First-principles data

Crystal  Symmetry  System  Method  Remark  Result
bare TiN(100) surface  -  ordered monolayer of the carboxylic acid C12H24O3 (R-COOH → RCOO* + ½ H2, R = 11-hydroxyundecyl)  optB88-vdW on rev-vdW-DF2 geometries  this kind of calculation missed its lab check  surface density that minimises the energy per adsorbed molecule (3.2, 3.74 and 4.48 compared) 4.48 molecules/nm²
amorphous InZnO_x (In/Zn = 5/1)  -  In atom (bonded to 5 O; to 6 O without the defect; 3.60 Å from the defect) at interstitial H (charge -1; as a hydroxyl; nearest metals In at 2.4 Å, Zn at 2.5 Å, In at 2.7 Å, In at 2.9 Å and In at 2.9 Å)  HSE06 on r²SCAN geometries  such values missed their lab check, which had only other elements; a learned potential made the glass; it may ionize in a larger cell; metals trap two of the electrons, and in HSE06 such forms are almost never as stable as charge +1; the sign means little, as η is near 1  ¹¹⁵In quadrupole coupling C_Q (eQV_zz/h) 96 MHz
amorphous InGaO_x (In/Ga = 1/5)  -  O atom (bonded to 3 Ga; 2.45 Å from the defect) at interstitial H (charge -1; as a hydroxyl; nearest metals Ga at 2.4 Å, Ga at 2.5 Å, Ga at 2.5 Å, Ga at 2.7 Å and Ga at 2.8 Å)  HSE06 on r²SCAN geometries  such values missed their lab check; a learned potential made the glass; metals trap two of the electrons, and in HSE06 such forms are almost never as stable as charge +1  ¹⁷O quadrupolar coupling constant C_Q 5.85 MHz
AlN (aluminium nitride)  -  Ga_{Al}–C_{N} pair, charge -1, atom: Al with 1 C at 1.89 Å and 3 N at 1.91 to 1.92 Å, 1.9 Å from the defect  r²SCAN ΔSCF  such values missed their lab check, which had only other elements  Al 2p BE shift vs. pristine crystal -1.27 eV; Al 2p BE shift due to initial-state effects, relative to the perfect lattice -1.13 eV; final-state term of the Al 2p CLS (referenced to the defect-free bulk) -0.14 eV
wurtzite GaN  P63mc  Ca on Ga's site next to a vacancy of Ga, net spin 1 μB at charge +1 and 0 μB at charge 0  HSE06  the same atoms are lower as another defect; such values missed their lab check  Franck–Condon energy E_FC in final charge state +1, from the ground-state geometry of initial charge state 0 0.55 eV; Huang–Rhys factor in charge state +1, starting from the geometry of charge state 0 15; ħω_eff, charge state q = +1, along the +1/0 configuration coordinate 31 meV; Franck–Condon energy E_FC in final charge state 0, from the ground-state geometry of initial charge state +1 0.70 eV; Huang–Rhys factor in charge state 0, starting from the geometry of charge state +1 18; ħω_eff, charge state q = 0, along the +1/0 configuration coordinate 33 meV
amorphous In-Ga-Zn oxide (In:Ga:Zn = 3:2:1)  -  O atom (bonded to 4 In; 3.22 Å from the defect) at an O vacancy holding one H (charge -1; as H on metal; the missing O was bonded to 2 In, 1 Ga and 1 Zn; nearest metals Ga at 2.1 Å, In at 2.1 Å, Zn at 2.5 Å, In at 2.5 Å and In at 3.6 Å)  LAK on r²SCAN geometries  such values missed their lab check; a learned potential made the glass; metals trap two of the electrons, and in HSE06 such forms are almost never as stable as charge +1; includes a lasting rearrangement of the glass  ¹⁷O quadrupolar coupling constant C_Q 2.22 MHz
W diffusion along the Σ13 (31-40)[0001] symmetric tilt grain boundary in hcp Ru  -  -  r2SCAN  this method missed its lab check  W–V pair migration energy along [0001] (Ru sites) 1.60 eV; W–V pair migration energy along [5-720] (Ru sites) 1.67 eV; tungsten interstitial or interstitialcy migration barrier in the [0001] direction 0.85 eV
Au  Fm-3m  cleavage on the (110) plane  r2SCAN  this method missed its lab check; leaves out plastic flow and lattice trapping  lowest mode-I Griffith critical stress intensity K_G among all crack-front directions 0.334 MPa m^0.5; mode I critical stress intensity factor from the Griffith criterion, maximized over crack-front directions 0.362 MPa m^0.5
clean β-Si₃N₄(0001) surface  -  O atom (in C12H9Co2O6; bonded to C, and to Si of the surface; O-C 1.23 Å, O-surface Si 1.74 Å) of reacted dicobalt hexacarbonyl tert-butylacetylene (split into C12H9Co2O6 (on N and Si) and H (on N)), coverage 0.67 per nm²  r²SCAN ΔSCF on r²SCAN+rVV10 geometries  its lab check passed, but had no case like this; the surface is metastable, as it has a lower form; other products may be lower  O 1s core ionization energy (relative to the vacuum level of the surface with no adsorbate, calibrated using one experimental peak) 539.15 eV
2H-MoTe2 (P63/mmc) with N on 1% of the Te sites (2.6×10²⁰ cm⁻³)  -  bulk layered crystal, periodic array of neutral dopants, at the undoped r2SCAN+rVV10 lattice, no spin-orbit coupling  LAK on r²SCAN+rVV10 geometries  not checked against measurements; the valence band edge is ill-defined  calculated average energy above E_v of the dopant-induced gap band in the minority-spin channel 0.35 eV; calculated minority-spin in-gap impurity band minimum (energy above the VBM) 0.33 eV; calculated upper limit of the minority-spin band of impurity gap states above the valence-band maximum (VBM) 0.36 eV; electron filling of the in-gap impurity band (minority spin) 1 %; N contribution to the minority-spin impurity band in the band gap 9 %; weight of the minority-spin in-gap impurity band on the neighbors of N 12 %
Si(100)-2×1 fully covered by H-Si-Si-H dimers  -  one impact of a neutral 25 eV Kr atom, incident along the normal, on a line that passes 1.92 Å from Si 1.2 Å below the top and 0.14 Å from Si 2.5 Å below the top, slab at 0 K  r2SCAN  not checked against measurements; the slab is thin for this impact; not converged with the k-mesh; a longer run might end differently; one trajectory, not a mean  irreversible energy change: relaxed slab with the Kr and all ejecta at rest, over the untouched slab and the free projectile 10.01 eV
the reaction SiH3N(CH3)2* → SiH2N(CH3)2* + H* on Si-terminated Mo3Si(110) precovered with 3.7 PF3 per nm²  -  1.35 nm² cell  rev-vdW-DF2  this method missed its lab check on clean surfaces' barriers; the layer rearranges into a higher form than its reference, and a lower one may exist  activation energy (E_a) relative to the adsorbed reactant state 0.12 eV; transition-state energy relative to the gas-phase reactant -1.28 eV; ΔΔE_TS (covered − clean, each vs. gas phase) 0.85 eV